Calculated properties

[rVV10] BaV2F12 (barium vanadium fluoride) [P1]: average volume per atom = 14.5 Å3/atom
[PET-OMAD-S+D3(BJ) (machine-learned potential)] Hg5S2Te3 [I-4m2]: average volume per atom = 29.6 Å3/atom
[hybrid DFT (HSE06)] Cu4Hg2Si2Te7S [P1]: average volume per atom = 27.2 Å3/atom
[DFT (r2SCAN)] Zn2CdTe3 (zinc cadmium telluride) [Cmc2_1]: average volume per atom = 30.6 Å3/atom